DFT results

Within r2SCAN, the bound vacancy–oxygen pair in Cu (Fm-3m) (oxygen with 4 Cu in its first coordination shell) is found to have a nearest O–Cu separation of 2.01 Å and an O offset from the closest perfect-lattice Cu position (a vacancy) of 0.99 Å.